Compound & Symmetry & System & Functional & Result \\
\hline
three-coordinated O vacancy next to Ti and Sc dopants in the polar phase of HfO2 (Δμ(O) = −4.5 eV) & - & - & HSE06 & optical ionization energy of the first trapped electron 3.92 eV; Eb 1.20 eV \\
ThPt & Cmcm & (111) surface & r2SCAN+rVV10 & vacuum work function 3.34 eV \\
GaAs, doped with 10^16.4 cm⁻³ Zn, grown at 675 °C with anion share 0.38 and 10^−1 bar of hydrogen, annealed at 400 °C & - & - & VASP (PBEsol with hybrid band edges) & decimal logarithm of the hole number density per cubic centimetre 16.39; log10 of the solubility limit in cm⁻³ 19.44; dopant supersaturation -1.14 eV \\
LaScO3 & Imma & - & r2SCAN & elastic shear modulus 82 GPa; modulus of elasticity in tension 212 GPa \\
CsCl-type MgRh & - & (100) facet & PBE & surface energy 1.75 J/m² \\
tetragonal Pt3Sn & I4/mmm, tetragonal & - & r2SCAN & crystal density 17.84 g/cc; cohesion energy 5.38 eV/atom; density of states at the Fermi level 0.878 per eV per atom \\
CsGaH2 & Pnma & - & r2SCAN & theoretical bandgap 1.59 eV \\
La2GeI2 & R-3m & - & rev-vdW-DF2 & formation enthalpy -1.30 eV/atom \\
triclinic K2H2TeO5 & P-1, triclinic & - & HSE06 & theoretical bandgap 4.57 eV \\
DyCuSi & P63/mmc & - & r2SCAN & crystal density 7.63 g/cc; ΔE vs. competing phases -67 meV per atom; density of states at the Fermi level 0.38 per eV per atom \\
AlVO4 & P-1 & - & r2SCAN & volume 11.8 Å³ per atom \\
orthorhombic LaSi2P2N7 & Pmn2_1, orthorhombic & - & r2SCAN & net magnetic moment μ 0.00 Bohr magnetons per atom \\